formula & symmetry & case & method & remark & principal ⁷³Ge hyperfine value (smallest in size) [MHz] & principal ⁷³Ge hyperfine value (middle in size) [MHz] & principal ⁷³Ge hyperfine value (largest in size) [MHz] \\
\hline
alpha-quartz GeO2 & - & defect pair of silicon at the germanium position and aluminum at the germanium position, charge 0, spin 1/2, about C1 symmetry, nucleus: Ge with 4 O at 1.72 to 1.82 Å, 1.82 Å from the atom with the most spin & HSE06 & HSE06, which gave the structure, may spread the hole too far; the isotropic part lacks core polarization & 13.9 & 14.2 & 15.2 \\
diamond-cubic Ge & Fd-3m & interstitial titanium atom, at the measured lattice, charge +2, spin 1, about C3v symmetry, nucleus: Ge with 4 Ge at 2.44 to 2.57 Å and 1 Ti at 2.58 Å, 2.58 Å from the atom with the most spin, mean of 3 alike & HSE06 & the isotropic part lacks core polarization & 7.38 & 7.63 & 7.92 \\